First-principles data

## α-cristobalite SiO2(101) with 4.9 single silanols per nm², etch step (*O)3SiF + PF3(g) → (*O)2SiF2 + *OPF2 (PF3 breaking the Si-O back bond), 1.63 nm² cell
r²SCAN+rVV10 results
remark: charges from the smooth valence density
atoms-in-molecules charge on the reacting silicon atom in the transition structure: 3.26 e
atoms-in-molecules charge on the reacting oxygen atom in the transition structure: -1.55 e
atoms-in-molecules charge on the reacting phosphorus atom in the transition structure: 2.28 e
atoms-in-molecules charge on the reacting fluorine atom in the transition structure: -0.80 e